First-principles data

Ru(0001) (clean), band of the torsion of CH3 bonded to three Ru (one mode per cell) at the reacting site after the step OMe* → O* + CH3* (earlier: OMe is adsorbed alone), 1.0 nm² cell by DFT (PBEsol) (remark: such values missed their lab check in r2SCAN+rVV10; the product may have lower forms) → harmonic wavenumber 502 cm-1
gallium arsenide, Li–Be defect pair (Li_i–Be_Ga), charge 0, C3v symmetry, local vibrational mode: the 2nd highest of 4, 2-fold degenerate by PBEsol at r2SCAN's lattice (remark: may depend on the cell's size and k-points) → harmonic wavenumber 421 cm-1
Q³ α-cristobalite SiO2(101) surface (4.9 SiOH nm⁻²), band of the O-H stretch of weakly hydrogen-bonded OH bonded to Si (the lower in wavenumber of 2 such; 3 modes per cell) at the reacting site before the step O-SiMe3* + BCl3 → O-BCl2* + SiMe3Cl (earlier: SiMe3(NMe2) binds at O-H and loses NMe2 as HNMe2), 1.6 nm² cell by r2SCAN+rVV10 (remark: such values missed their lab check in r2SCAN+rVV10) → harmonic wavenumber (intensity-weighted mean) 3692 cm-1, harmonic wavenumber with D in place of H 2689 cm-1
hydroxylated (-111) surface of monoclinic ZrO2 with 4.5 bridging OH groups per nm², band of the Hf-Cl stretch of Cl bonded to Hf (mixed with the antisymmetric Zr-O stretch of O bonded to Hf and two Zr; one mode per cell) at the reacting site after the step O-H* + HfCl4 → O-HfCl3* + HCl, 1.3 nm² cell by DFT (PBEsol) (remark: such values missed their lab check in r2SCAN+rVV10; the product may have lower forms; less sure, as it couples to atoms that were held) → harmonic wavenumber 339 cm-1